## Ca3HfZr2N6 (C2/m), substitutional Pr impurity at the Ca site, Wyckoff position 2a (0, 0, 0)
DFT-HSE06 results
remark: 4f levels left out
charge-state transition level (0/1+) referenced to the VBM: 1.41 eV
charge-state transition level (0/1+) under the CBM: 0.00 eV

## Gd4GeO8 (Pnma), (010) surface, ending in half a plane of O over half a plane of Gd, half a plane of Gd, half a plane of O and O
DFT-r2SCAN results
outward relaxation of surface O atoms relative to the slab center: 0.04 Å

## wolframite-type ScTaO4 (P2/c), substitutional Cl impurity at the O site, Wyckoff position 4g (0.24, 0.12, 0.59)
r²SCAN with HSE06 band edges results
remark: further charges may be stable
number of unpaired electrons in the +1 charge state: 0.00
number of unpaired electrons in the 0 charge state: 1
number of unpaired electrons in the -1 charge state: 0.00

## monoclinic HfO2, Sc-Nb pair (Sc_Hf–Nb_Hf)
DFT-HSE06 results
total spin moment for q = +1: 1 μB
total spin moment for q = 0: 0 μB
total spin moment for q = -1: 1 μB
total spin moment for q = -2: 2 μB

## Hf2ZrC3 (P-3m1), neutral missing C atom, 2d (1/3, 2/3, z) with z = 0.83, C-rich chemical potentials
DFT-r2SCAN results
E_form: 1.22 eV

## SrMg2N2 (P-3m1), substitutional Fe impurity at the Mg site, growth conditions giving the lowest defect formation energy
r²SCAN with HSE06 band edges results
formation energy in the -2 charge state with the Fermi level at the valence band maximum: 7.99 eV

## Ca5Ga6O14 (Cmc21), substitutional Mn impurity at the Ga site, Wyckoff site 8b, x = 0.14, y = 0.15, z = 0.74
r²SCAN with HSE06 band edges results
number of unpaired electrons in the +2 charge state: 2
number of unpaired electrons in the +1 charge state: 3
number of unpaired electrons in the 0 charge state: 4
number of unpaired electrons in the -1 charge state: 5

## Rb2PtCl6 (Fm-3m), substitutional Nd impurity at the Pt site, growth conditions giving the lowest defect formation energy
r²SCAN+rVV10 with HSE06 band edges results
formation energy in the +1 charge state with the Fermi level at the valence band maximum: 2.48 eV
formation energy in the 0 charge state with the Fermi level at the valence band maximum: 2.51 eV
formation energy in the -1 charge state with the Fermi level at the valence band maximum: 3.61 eV

## CsGdSiS4(001) surface (P212121), terminated by Cs over S
r²SCAN+rVV10 results
local moment on the gadolinium atoms nearest the surface: 6.98 μB

## Hf2(CN2)N2 (P-3m1), substitutional Al impurity at the Hf site
r²SCAN with HSE06 band edges results
charge-state transition level (1-/0) referenced to the VBM: 0.37 eV
charge-state transition level (1-/0) under the CBM: 3.17 eV

## Sr2Ge3O8 (C2/m), (100) surface, ending in Sr over O
DFT-r2SCAN results
average surface stress (f_xx + f_yy)/2 (positive in tension): -0.1 N/m

## CrVAsO6(100) surface (P42nm), terminated by 3 O over CrVAs, from the bulk band edges
r²SCAN+U results
CBM depth below vacuum: 6.02 eV